r²SCAN+rVV10 predicts that the band of the symmetric C-H stretch of CH2 bonded to C and Zn (one mode per cell) at the reacting site after the step Hf-O-H* + ZnEt2 → Hf-O-ZnEt* + C2H6 (earlier: HfCl4 binds at O-H and loses Cl as HCl, then H2O replaces the grafted group's Cl with OH, releasing HCl (three times)) on α-cristobalite SiO2(101) slab bearing 4.9 single silanols (≡Si-OH) per square nanometer of surface (1.6 nm² surface cell) (remark: such values missed their lab check in r2SCAN+rVV10; the product may have lower forms) has a harmonic vibrational frequency of 3013 cm-1, an anharmonic wavenumber estimated from a Morse potential of 2881 cm-1 and a harmonic frequency of the deuterated isotopologue (D replacing H) of 2189 cm-1.